Computed values

Crystal  Case  Method  Remark  Result
fcc Rh symmetric tilt Σ5 (210)/[001] GB with Ti solute  one solute atom per 0.81 nm²  DFT-r2SCAN  this method missed its lab check  ΔE_seg for the most stable segregation site, bulk Rh substitutional reference (negative = attractive) -0.07 eV
ruthenium at the coincidence-lattice interface of rhodium (111) with the titanium-terminated (111) face of TiN  substituting on the most compressed Rh site, one solute atom per 1.00 nm², matched at 16:13 surface cells, rotated by 13.9°, TiN strained by -0.4% and -0.4%  DFT-r2SCAN  not checked against measurements; an idealized interface, with no sites tried inside the TiN  dopant or impurity segregation energy, bulk Rh substitutional site as zero (negative if trapped) 0.10 eV